V_O in a-In-Ga-Zn-O (In:Ga:Zn = 4:1:1), N = 174 atoms, sample 4, E_F − E_CBM = 0, with respect to ½O2 by HISS (remark: a learned potential made the glass; not checked against measurements) -> formation energy at the most stable site (charge 0) 2.88 eV
H interstitial in amorphous In-Ga-Zn-O (In:Ga:Zn = 3:1:1), N = 168 atoms, sample 8, E_F − E_CBM = 0, with respect to ½H2 by DD-PBE0 (remark: a learned potential made the glass; not checked against measurements) -> formation energy at the most stable site (charge +1) -1.23 eV, formation energy at the most stable site (charge -1, counting only the hydride at -1) 0.78 eV, formation energy at the most stable site (charge -1, as a hydroxyl beside two trapped electrons) 0.00 eV
an O vacancy in amorphous In-Ga oxide (In:Ga = 2:1), 180-atom sample no. 5, Fermi level at the conduction band minimum, against ½O2 by HSE06 (remark: a learned potential made the glass; not checked against measurements; corrected for the glass's own relaxation) -> formation energy at the most stable site (charge +2) 1.10 eV
interstitial H in amorphous In-Zn-O with an In/Zn atomic ratio of 1/2, N = 156 atoms, sample 7, E_F − E_CBM = 0, with respect to ½H2 by DD-PBE0 (remark: a learned potential made the glass; not checked against measurements) -> formation energy at the most stable site (charge -1, counting only the hydride at -1) 0.50 eV
interstitial H in amorphous In-Ga-Zn oxide (In:Ga:Zn = 4:2:3), 168-atom sample no. 6, Fermi level at the conduction band minimum, against ½H2 by HSE06 (remark: a learned potential made the glass; not checked against measurements) -> formation energy at the most stable site (charge +1) -1.12 eV, formation energy at the most stable site (charge -1, counting only the hydride at -1) 0.71 eV
low-density a-InGaZnO4 containing one V_O, ρ = 5.53 g cm⁻³, N = 168 atoms, sample 8, E_F − E_CBM = 0, with respect to ½O2 by HSE06 (remark: a learned potential made the glass; not checked against measurements) -> formation energy at the most stable site (charge +2) 2.86 eV, formation energy at the most stable site (charge 0) 2.60 eV
missing oxygen atom in amorphous In-Zn oxide with an In-to-Zn atomic ratio of 1:3, N = 153 atoms, sample 5, E_F − E_CBM = 0, with respect to ½O2 by HSE06 (remark: a learned potential made the glass; not checked against measurements) -> formation energy at the most stable site (charge +2) 2.10 eV, formation energy at the most stable site (charge 0) 2.11 eV
an O vacancy in amorphous In-Ga-Zn oxide (In:Ga:Zn = 3:1:2), 168-atom sample no. 2, Fermi level at the conduction band minimum, against ½O2 by DD-PBE0 (remark: a learned potential made the glass; not checked against measurements) -> formation energy at the most stable site (charge +2) 2.29 eV, formation energy at the most stable site (charge 0) 2.24 eV
missing oxygen atom in amorphous In-Ga oxide with an In-to-Ga atomic ratio of 1:2, N = 180 atoms, sample 4, E_F − E_CBM = 0, with respect to ½O2 by r2SCAN (remark: a learned potential made the glass; not checked against measurements) -> formation energy at the most stable site (charge 0) 2.97 eV
an O vacancy in amorphous In-Ga-Zn oxide (In:Ga:Zn = 5:1:3), 168-atom sample no. 5, Fermi level at the conduction band minimum, against ½O2 by DD-PBE0 (remark: a learned potential made the glass; not checked against measurements) -> formation energy at the most stable site (charge +2) 2.14 eV
missing oxygen atom in amorphous In-Ga oxide with an In-to-Ga atomic ratio of 1:5, mean over samples, E_F = E_c, versus ½O2 by DD-PBE0 (remark: a learned potential made the glass; not checked against measurements) -> formation energy at the most stable site (charge +2) 3.85 eV, formation energy at the most stable site (charge 0) 2.79 eV
V_O in a-In-Ga-Zn-O (In:Ga:Zn = 2:3:1), N = 174 atoms, sample 8, E_F − E_CBM = 0, with respect to ½O2 by HISS (remark: a learned potential made the glass; not checked against measurements; corrected for the glass's own relaxation) -> formation energy at the most stable site (charge +2) 3.09 eV
H interstitial in amorphous In-Ga-Zn-O (In:Ga:Zn = 1:1:4), N = 156 atoms, sample 1, E_F − E_CBM = 0, with respect to ½H2 by HSE06 (remark: a learned potential made the glass; not checked against measurements) -> formation energy at the most stable site (charge +1) -0.91 eV, formation energy at the most stable site (charge -1, counting only the hydride at -1) 0.86 eV, formation energy at the most stable site (charge -1, as a hydroxyl beside two trapped electrons) 0.02 eV
missing oxygen atom in amorphous Ga-Zn oxide with an Ga-to-Zn atomic ratio of 5:1, N = 174 atoms, sample 1, E_F − E_CBM = 0, with respect to ½O2 by HSE06 (remark: a learned potential made the glass; not checked against measurements; corrected for the glass's own relaxation) -> formation energy at the most stable site (charge +2) 3.25 eV
V_O in a-In-Ga-Zn-O (In:Ga:Zn = 2:1:1), N = 171 atoms, sample 2, E_F − E_CBM = 0, with respect to ½O2 by HSE06 (remark: a learned potential made the glass; not checked against measurements) -> formation energy at the most stable site (charge 0) 2.58 eV
an O vacancy in amorphous In-Ga-Zn oxide (In:Ga:Zn = 5:1:6), 162-atom sample no. 4, Fermi level at the conduction band minimum, against ½O2 by HSE06 (remark: a learned potential made the glass; not checked against measurements; corrected for the glass's own relaxation) -> formation energy at the most stable site (charge +2) 2.14 eV, formation energy at the most stable site (charge 0) 2.76 eV
V_O in a-In-Ga-Zn-O (In:Ga:Zn = 1:1:2), N = 162 atoms, sample 4, E_F − E_CBM = 0, with respect to ½O2 by HSE06 (relaxed in HSE06) (remark: a learned potential made the glass; not checked against measurements) -> formation energy at the most stable site (charge +2) 2.58 eV, formation energy at the most stable site (charge 0) 2.27 eV
V_O in a-In-Ga-Zn-O (In:Ga:Zn = 2:1:2), N = 161 atoms, sample 1, E_F − E_CBM = 0, with respect to ½O2 by HISS (remark: a learned potential made the glass; not checked against measurements) -> formation energy at the most stable site (charge +2) 2.72 eV, formation energy at the most stable site (charge 0) 3.07 eV
missing oxygen atom in amorphous In-Zn oxide with an In-to-Zn atomic ratio of 1:1, N = 162 atoms, sample 1, E_F − E_CBM = 0, with respect to ½O2 by DD-PBE0 (remark: a learned potential made the glass; not checked against measurements) -> formation energy at the most stable site (charge 0) 2.35 eV
O vacancy in a-Ga2O3, N = 180 atoms, sample 2, E_F − E_CBM = 0, with respect to ½O2 by HISS (remark: a learned potential made the glass; not checked against measurements) -> formation energy at the most stable site (charge +2) 4.50 eV, formation energy at the most stable site (charge 0) 3.11 eV
interstitial H in amorphous Ga-Zn-O with an Ga/Zn atomic ratio of 2/1, N = 168 atoms, sample 1, E_F − E_CBM = 0, with respect to ½H2 by r2SCAN (remark: a learned potential made the glass; not checked against measurements; includes a lasting rearrangement of the glass) -> formation energy at the most stable site (charge -1, as a hydroxyl beside two trapped electrons) 0.32 eV
V_O in a-In-Ga-Zn-O (In:Ga:Zn = 1:3:6), N = 154 atoms, sample 8, E_F − E_CBM = 0, with respect to ½O2 by HSE06 (remark: a learned potential made the glass; not checked against measurements) -> formation energy at the most stable site (charge +2) 2.58 eV, formation energy at the most stable site (charge 0) 2.57 eV
interstitial H in amorphous In-Ga-Zn oxide (In:Ga:Zn = 10:1:1), 177-atom sample no. 7, Fermi level at the conduction band minimum, against ½H2 by HSE06 (remark: a learned potential made the glass; not checked against measurements) -> formation energy at the most stable site (charge +1) -1.41 eV, formation energy at the most stable site (charge -1, counting only the hydride at -1) 0.47 eV
interstitial H in amorphous In-Ga-O with an In/Ga atomic ratio of 3/1, N = 180 atoms, sample 1, E_F − E_CBM = 0, with respect to ½H2 by HISS (remark: a learned potential made the glass; not checked against measurements; includes a lasting rearrangement of the glass) -> formation energy at the most stable site (charge -1, as a hydroxyl beside two trapped electrons) -0.68 eV
missing oxygen atom in amorphous In-Zn oxide with an In-to-Zn atomic ratio of 2:1, N = 168 atoms, sample 8, E_F − E_CBM = 0, with respect to ½O2 by DD-PBE0 (remark: a learned potential made the glass; not checked against measurements) -> formation energy at the most stable site (charge +2) 1.67 eV, formation energy at the most stable site (charge 0) 2.56 eV
an O vacancy in amorphous In-Zn oxide (In:Zn = 5:1), mean over samples, Fermi level at the conduction band minimum, against ½O2 by HSE06 (relaxed in HSE06) (remark: a learned potential made the glass; not checked against measurements) -> formation energy at the most stable site (charge +2) 1.10 eV, formation energy at the most stable site (charge 0) 2.25 eV
H interstitial in amorphous In-Ga-Zn-O (In:Ga:Zn = 2:2:1), N = 168 atoms, sample 7, E_F − E_CBM = 0, with respect to ½H2 by HISS (remark: a learned potential made the glass; not checked against measurements) -> formation energy at the most stable site (charge +1) -0.65 eV, formation energy at the most stable site (charge -1, counting only the hydride at -1) 0.46 eV
H interstitial in amorphous In-Ga-Zn-O (In:Ga:Zn = 1:3:2), N = 168 atoms, sample 8, E_F − E_CBM = 0, with respect to ½H2 by r2SCAN (remark: a learned potential made the glass; not checked against measurements; includes a lasting rearrangement of the glass) -> formation energy at the most stable site (charge -1, as a hydroxyl beside two trapped electrons) -0.42 eV
missing oxygen atom in amorphous Ga-Zn oxide with an Ga-to-Zn atomic ratio of 1:5, N = 150 atoms, sample 6, E_F − E_CBM = 0, with respect to ½O2 by r2SCAN (remark: a learned potential made the glass; not checked against measurements; corrected for the glass's own relaxation) -> formation energy at the most stable site (charge +2) 2.33 eV
interstitial H in amorphous Ga-Zn-O with an Ga/Zn atomic ratio of 1/2, N = 156 atoms, sample 7, E_F − E_CBM = 0, with respect to ½H2 by HSE06 (remark: a learned potential made the glass; not checked against measurements; includes a lasting rearrangement of the glass) -> formation energy at the most stable site (charge -1, as a hydroxyl beside two trapped electrons) 0.04 eV
interstitial H in amorphous In-Sn oxide (In:Sn = 9:1), 153-atom sample no. 5, Fermi level at the conduction band minimum, against ½H2 by HSE06 (relaxed in HSE06) (remark: a learned potential made the glass; not checked against measurements) -> formation energy at the most stable site (charge +1) -1.40 eV, formation energy at the most stable site (charge -1, counting only the hydride at -1) 1.57 eV, formation energy at the most stable site (charge -1, as a hydroxyl beside two trapped electrons) 0.95 eV
V_O in a-In-Ga-Zn-O (In:Ga:Zn = 1:2:1), N = 171 atoms, sample 2, E_F − E_CBM = 0, with respect to ½O2 by HSE06 (remark: a learned potential made the glass; not checked against measurements; corrected for the glass's own relaxation) -> formation energy at the most stable site (charge +2) 2.08 eV